Simulation summary

## [RuO₂(C₆H₆O₇)(H₂O)] species in an aqueous medium, trigonal bipyramidal, triplet, ligand bound by 1 alcohol O and 1 carboxyl O, protonated at carboxyl O ×2; ligand, in any protonation state: citrate
ωB97M-V/SMD//B3LYP-D4 with no outer waters results
IAO net charge q(Ru): 1.76 e
intrinsic atomic orbital (IAO) charge of the citrato ligand: -0.96 e
mean IAO charge per oxido ligand: -0.51 e
net IAO charge on the coordinated water molecule: 0.22 e
most positive IAO partial charge among the hydrogen atoms: 0.454 e
Ru atomic spin density: 0.88

## [Ru(CH₂N₅)₂(H₂O)₄] species in an aqueous medium, octahedral, singlet, ligand bound by 2 ring N; ligand, in any protonation state: 5-aminotetrazolate
ωB97M-V/SMD//B3LYP-D4 with no outer waters results
IAO net charge q(Ru): 0.82 e
mean intrinsic atomic orbital charge per 5-aminotetrazolate ligand: -0.66 e
⟨q_IAO⟩ of the H₂O ligands: 0.13 e
most positive IAO partial charge among the hydrogen atoms: 0.432 e